First-principles data

At the r2SCAN meta-GGA level, CaTb₂S₄ (space group #122) (spin polarization neglected) shows a rigidity modulus of 40.3 GPa and an E of 102 GPa.